## the gas-phase dissociative ionization e⁻ + Zr(NH2)3 → Zr(NH2)2 + NH2⁺ + 2 e⁻
r2SCAN-D4//ωB97X-D3(BJ) results
remark: not checked against measurements; a ground state's spin is unsure
thermodynamic threshold energy at 0 K: 15.49 eV

## gas-phase dissociation CF3NO⁺ → CF2NO⁺ (much stretched) + F, parent molecule: trifluoronitrosomethane
ωB97M-V//ωB97X-D3(BJ) results
remark: not checked against measurements; a ground state's spin is unsure; DFT may falsely share the charge between the ion's pieces
energy change on dissociation at 0 K: 3.98 eV

## AlN (wurtzite), Y content 33.3% of cation sites, unstressed, disorder represented by a single Al₃₂Y₁₆N₄₈ quasirandom cell
hybrid DFT (HSE06) results
remark: the same calculation in r2SCAN+rVV10 missed its lab check
ion-clamped dielectric constant perpendicular to c: 4.92
ion-clamped dielectric constant parallel to c: 5.01

## (213̄0)-oriented 180° domain wall in ZnS with the wurtzite structure, IDB* wall with one kink per 2.5 unit cells, moving by kink propagation
r2SCAN+rVV10 results
remark: this method missed its lab check
wall-normal expansion: 9 pm

## amorphous Ta2O5 with 4.7 OH per nm², reaction O-H* + Hf(NMe2)4 → O-Hf(NMe2)3* + HNMe2 (Hf(NMe2)4 = tetrakis(dimethylamido)hafnium) at a full inhibitor layer of bis(dimethylamino)dimethylsilane (bound by SiMe2(NMe2)2 + H* → SiC4H12N* + C2H7N; 3.1 per nm²), less one molecule per cell,, 1.27 nm² cell
r2SCAN+rVV10 results
remark: not checked against measurements; one patch of a glass that a learned potential made; the slab has a lower form
reaction energy with the products still adsorbed, referenced to the separated reactants: -1.61 eV
E(separated products) − E(separated reactants): -1.26 eV

## oxidation by H₂O₂ in water of the Ge–Si bond in SiGe under native oxide (modeled as a Ge(OSiH₃)₂(SiH₃)-SiH₃ cluster), explicit solvation by 3 extra waters, 1 molar etchant, oxidation in more than one elementary step
r2SCAN-D4/SMD//B3LYP-D4 results
remark: this method missed its lab check; ωB97M-V's barriers for Ge and SiGe are far above those from measured etch rates
activation free energy at 25 °C (largest rise from the reactants or any earlier minimum): 76.4 kJ mol⁻¹
base-10 logarithm of the per-bond Eyring rate in s⁻¹ at 25 °C and an etchant concentration of 1 mol L⁻¹: -0.6

## bare (0001)-oriented β-Si₃N₄ surface, surface N atom (bonded to 2 Si, and to Hf of the adsorbate; 0.4 Å below the adsorbate-free surface's top heavy atom; one of 3 alike) beside the adsorbed product of the step HfCl3* → HfCl2* + Cl* (earlier: HfCl4 dissociates at its bond to Cl), at a coverage of 0.67/nm²
r2SCAN+rVV10 results
remark: the surface is metastable, as it has a lower form; the product may have lower forms
shortest N–Si bond: 1.68 Å
maximum N–Si bond length: 1.69 Å
N–Hf bond length to the adsorbate: 2.24 Å

## vacancy-compensated Pb-doped Pca2₁ Hf₀.₅Zr₀.₅O₂, Pb on 9.38% of cation sites and vacancies on 4.69% of O sites, unstressed, disorder represented by a single Zr₁₅Hf₁₄Pb₃O₆₁ quasirandom cell
r2SCAN+rVV10 results
ECN(Pb): 5.6
mean bond length around Pb: 2.426 Å
ECN(Hf): 6.4
mean bond length around Hf: 2.115 Å
ECN(Zr): 6.4
mean bond length around Zr: 2.138 Å

## surface-bound CN on the (111) facet of platinum, slab cell with a surface area of 1.29 nm²
rev-vdW-DF2 results
work function at a coverage of 6.2 per nm²: 7.95 eV
adsorbate Bader charge, averaged over the adlayer, at 6.2 adsorbates/nm²: -0.30 e
work function at a coverage of 7.8 per nm²: 8.78 eV
adsorbate Bader charge, averaged over the adlayer, at 7.8 adsorbates/nm²: -0.26 e
work function at a coverage of 9.3 per nm²: 9.21 eV
adsorbate Bader charge, averaged over the adlayer, at 9.3 adsorbates/nm²: -0.23 e

## cubic zinc-blende AlN with 25% of the cations substituted by Y, unstressed, disorder represented by a single Al₃₆Y₁₂N₄₈ quasirandom cell
DFT (LDA) results
remark: not checked against measurements
unit-cell dimension a: 4.547 Å

## one Sr atom on an ideal, vacancy-free GaS ML membrane (freestanding), adsorption configuration, supercell of 64 atoms excluding the adatom
r2SCAN+rVV10 results
energy of the highest occupied state referenced to the atom-side vacuum level: -3.60 eV
energy of the lowest unoccupied state referenced to the atom-side vacuum level: -2.24 eV

## amorphous Al2O3 with 7.2 OH per nm², (3-aminopropyl)triethoxysilane adsorbed, 1.11 nm² cell, gas at 10 Pa
transition-state theory on r2SCAN+rVV10 results
remark: not checked against measurements; crowded by its periodic images; one patch of a glass that a learned potential made; the slab has a lower form
log10 of the fractional coverage of physisorbed or chemisorbed intact molecules in equilibrium with the gas at 250 °C, not counting reactions: 0.0

## Al_Zn-H complex near the a-Al₂O₃/a-InGaZn₄O₇ interface, distance from interface 1 into the amorphous InGaZn₄O₇: 2.3 Å
hybrid DFT (HSE06) results
remark: one site in one model; not checked against measurements
binding energy Eb referenced to an isolated H atom, positive for a bound state, for the Fermi level at the valence band maximum of amorphous InGaZn₄O₇: 4.99 eV
Eb(H) at EF = midgap of a-InGaZn₄O₇ (vs. free H atom, Eb > 0 means bound): 3.75 eV
energy required to remove the H atom to a free atom, with the Fermi level at the CBM of amorphous InGaZn₄O₇: 2.52 eV

## bilayer of a-HfO₂ on top of a-InGaZn₄O₇, Ga atom (bonded to 3 O at 1.84 to 1.94 Å and 1 N at 1.86 Å; bonded to the added N; 0.2 Å into the amorphous HfO2 from the interface) at an O vacancy with 2 N in place of 2 O beside it (charge +2; 0.8 Å into the amorphous InGaZn4O7 from the interface) in a stack
HSE06 ΔSCF results
remark: atoms' shifts narrowly missed their lab check; one small model of the interface; includes a wider rearrangement of the stack; atoms move off their sites; includes this model's interface dipole
Ga 2p CLS vs. mean BE inside defect-free a-InGaZn₄O₇: -0.14 eV

## ionizing electron–Ru(CO)(NH₃) collision in the gas phase that yields the Ru(NH₃) cation, a neutral CO fragment and 2 free electrons
r2SCAN-D4//ωB97X-D3(BJ) results
remark: not checked against measurements
thermodynamic threshold energy at 0 K: 9.02 eV

## amorphous indium gallium zinc oxide with an atomic ratio of In:Ga:Zn = 3:1:1, In atom (neighbours O at 2.08, 2.08, 2.13, 2.20 and 2.22 Å; nearest metal Ga at 3.18 Å; 4.36 Å from the defect) at an O vacancy (charge +1; the missing O was bonded to 3 In and 1 Ga; nearest metals Ga at 1.7 Å, In at 2.2 Å, In at 2.5 Å, In at 2.9 Å and In at 3.4 Å)
LAK on r2SCAN geometries results
remark: a learned potential made the glass; this form is never the stable one in HSE06
s-channel spin population in the atom's projector augmented-wave sphere: 0.001 electrons
on-site p spin magnetisation within the PAW radius: 0.000 electrons
nd↑ − nd↓ in the atom's PAW sphere: 0.000 electrons

## SiF₂CH₃ on the Ni/Si-terminated NiSi(010) surface (b < a < c setting)
r2SCAN+rVV10//rev-vdW-DF2 results
remark: the same calculation in rev-vdW-DF2 missed its lab check
energy of formation from CH₄(g), SiH₄(g), HF(g) and H₂(g): -3.43 eV

## bis(hexafluoroacetylacetonato)palladium adsorbed on α-cristobalite SiO2(101) with 4.9 single silanols per nm², molecular adsorbate, areal density 0.61 nm⁻²
r2SCAN+rVV10 results
Q_Bader(adsorbate), net: -0.01 e
vacuum-level change caused by the adsorbate: -0.52 eV

## monoclinic HfO2 (space group P21/c), F on O's site next to interstitial H, charge +1, spin 1/2, on the O site with 3 Hf at a mean 2.08 Å, about C1 symmetry, nucleus: O with 4 Hf at 2.12 to 2.29 Å, 2.13 Å from the atom with the most spin
PBEsol on HSE06 geometries results
remark: this charge is never the stable one; the sign means little, as η is near 1
¹⁷O quadrupole coupling constant: 0.25 MHz

## cubic TaC (tantalum(IV) carbide) (space group Fm3̄m, No. 225), (111) surface plane, one face of a slab cut with steps, 15.5 Å thick, lateral cell 6.31 by 6.31 Å, included angle 60°, C lying 2.26 Å under that face's outermost atom
DFT (r2SCAN) results
Bader charge: -2.13 e
shortest carbon-tantalum distance: 2.218 Å

## isolated slab with 6 metal-atom layers built from bulk ferroelectric Pca21 ZrO₂ in the (001) orientation, polar direction c, strained -3% along both in-plane directions, no surface passivation, sides designated by the polarization of the bulk-truncated slab
r2SCAN on r2SCAN+rVV10 geometries results
remark: not checked against measurements
energy of the equally strained parent crystal relative to the unstrained bulk monoclinic (P21/c) phase: 156.0 meV per cation

## InGaZnO4 (space group P2/m), Os on Ga's site, Ga and Zn ordered in rows, charge +2, spin 1/2, about Cs symmetry, nucleus: Zn with 4 O at 1.92 to 2.05 Å, 3.26 Å from the atom with the most spin, mean of 2 alike
hybrid DFT (HSE06) results
remark: the isotropic part lacks core polarization
principal component of A(⁶⁷Zn) with the smallest absolute value: 5.76 MHz
principal component of A(⁶⁷Zn) with the second-largest absolute value: 6.12 MHz
⁶⁷Zn principal hyperfine coupling constant (largest in magnitude): 7.11 MHz

## In-Sb-O in the amorphous phase, cation composition In:Sb = 5:1
DFT (r2SCAN) results
remark: a learned potential made the glass; not checked against measurements
average Bader net atomic charge of In: 1.95 e
average Bader net atomic charge of Sb: 3.04 e
average Bader net atomic charge of O: -1.28 e

## the gas-phase dissociation IrHCl3⁺ → IrHCl2⁺ + Cl
ωB97M-V//ωB97X-D3(BJ) results
remark: not checked against measurements
energy change on dissociation at 0 K: 2.82 eV

## neutral Zn atom interacting with a neutral Zr atom in vacuum, lowest electronic state found, relative to the separated-atom limit
scalar-relativistic Hartree-Fock results
remark: not checked against measurements
energy relative to the separated atoms at R = 1.3 Å: 39.25 eV
energy relative to the separated atoms at R = 1.4 Å: 27.21 eV
energy relative to the separated atoms at R = 1.5 Å: 19.11 eV
energy relative to the separated atoms at R = 1.6 Å: 13.62 eV
energy relative to the separated atoms at R = 1.8 Å: 7.044 eV
energy relative to the separated atoms at R = 2 Å: 3.586 eV

## cubic Al₃Lu (space group Pm3̄m, No. 221), Cl_Lu center
RPBE results
remark: not checked against measurements
defect formation energy relative to the lowest-energy Cl site at the Al-rich limit where a native defect becomes spontaneous: 0.00 eV
defect formation energy relative to the lowest-energy Cl site at the Lu-rich limit where a native defect becomes spontaneous: 2.83 eV
relative formation energy of Cl (most stable site = 0) at chemical potentials midway between the two limits: 1.17 eV

## pristine TiN(100), N atom (bonded to 3 C; one of 2 alike) of intact adsorbed 1,3-dimethylimidazol-2-ylidene, at a coverage of 0.86/nm²
RPBE ΔSCF on r2SCAN+rVV10 geometries results
remark: its lab check passed, but had no case like this; the hole is probably overscreened in this small cell
N 1s XPS peak position on a Fermi-referenced binding-energy scale calibrated with one measured line: 401.55 eV
N 1s binding energy shift relative to the substrate peak: 4.34 eV

## a-Hf₂Si₂O₅N₂, reaction Hf-N + NH3 → Hf-NH2 + H-N of one molecule with one Hf-N bond, final state of the reaction at one representative bond, initial d(Hf–N) = 2.33 Å, attacked Hf bound to 6 O + 1 N, leaving N to 1 Si + 3 Hf, initial angles to the bond at N = 90°, 101°, 114°
r2SCAN+rVV10 results
remark: a learned potential made the glass; other bonds change too
distance between the attacked Hf and the leaving N: 3.57 Å
d(Hf–N) between the attacked atom and the N from the molecule: 2.06 Å
separation of the migrating hydrogen from the molecule-derived nitrogen: 3.70 Å
internuclear distance r from the migrating H to the leaving-group N: 1.03 Å

## wurtzite gallium mononitride, (B_Ga–v_Ga) defect complex, overall spin moment 2 μB when the defect charge is -1, 1 μB when it is -2
HISS results
remark: such values missed their lab check
emission FWHM at 0 K for electron capture in charge state -1: 0.45 eV
emission linewidth at 0 K for hole capture by the -2 charge state: 0.43 eV

## Rh(CH₂CHCH₂)(CH₂CCH₂) adsorbate on Si-terminated RhSi(011) with the MnP structure (lattice axes b < a < c)
rev-vdW-DF2 results
adsorbate net charge from Bader charge analysis: -1.27 e
work function change upon adsorption at one adsorbate per 1.58 nm²: -0.47 eV
highest-frequency harmonic mode of the adsorbate: 3124 cm^-1

## gas-phase reaction SiCl(NH2)3 → Si(NH2)3 + Cl
a collision-limit estimate on PBE0-D3(BJ) results
remark: not checked against measurements
maximum possible log10 k∞ at 200 °C, k∞ in s⁻¹: -36.4
maximum possible log10 k∞ at 300 °C, k∞ in s⁻¹: -27.1
maximum possible log10 k∞ at 400 °C, k∞ in s⁻¹: -20.5

## Y-substituted Zn₀.₆₇Mg₀.₃₃O in the rocksalt structure (cation-site occupancy: 4.17% Y, 2.08% compensating vacancies), unstressed, disorder represented by a single Zn₂₉Mg₁₆Y₂O₄₈ quasirandom cell
r2SCAN+rVV10 results
ECN(Zn): 5.9
mean bond length around Zn: 2.127 Å
ECN(Mg): 5.9
mean bond length around Mg: 2.108 Å
ECN(Y): 6.0
mean bond length around Y: 2.219 Å